Simulation summary

Within SCAN+rVV10, Po6Bi5AsSe3 in Cm (remark: doubtful: it includes the strain energy of another functional's geometry) is found to have a mixing energy relative to Po2As2Se and Po2Bi2Se in the R-3m structure of 12.78 meV atom⁻¹.
Po6Bi4As2Se3 in C2/m was studied in HSE06+D3(BJ) (remark: doubtful: it includes the strain energy of another functional's geometry), where its mixing energy relative to Po2As2Se and Po2Bi2Se in the R-3m structure equals 21.07 meV atom⁻¹.